Simulation summary

RPBE gives layered perovskite Nb₂Sr₂O₇ in Cmc2₁ (remark: of the electrons alone, at long wavelengths) a RI of 2.11 and a linear birefringence of 0.166. In the lab, it shows a refractive index of 2.06 (at 589 nm, least principal value).